Calculated properties

Ag3Au2Br8 (P-1, No. 2); r2SCAN+rVV10; electronic density of states at the Fermi level N(E_F) 0.28 per eV per atom